crystal; space group; method; N(E) within ~0.2 eV of E_F [states/eV per atom]; average band velocity magnitude at E_F [10⁵ m/s]
orthorhombic ordered ZnSe0.5Te0.5; Amm2; DFT-PBEsol; 0.257; 4.830